When Pb6CdZnSe8 in P2/m (+1.5% biaxial strain in the (001) plane) is calculated with RPBE, the theoretical band gap is 0.72 eV.
We ran AM05+SOC on delta-NW (+2.4% biaxial strain in the (0001) plane) and found that its theoretical band gap is 0.00 eV.
We ran DFT (PBEsol) on In2PAs in P-4m2 (+2.25% biaxial strain in the (001) plane, other dimensions held) and found that its theoretical band gap is 0.00 eV.
When AlBr<sub>2</sub>Pb<sub>2</sub>Pd<sub>3</sub> in Imm2 is calculated with r²SCAN+rVV10, the theoretical band gap is 0.00 eV.